Computed values

Ti3ON in No. 161; r²SCAN, for the best-conducting or the mean polarisation (remark: above a zero of ε1 at 0.51 eV that is too damped to count); Epl of the lowest plasmon mode (best-conducting or average polarization) 13.72 eV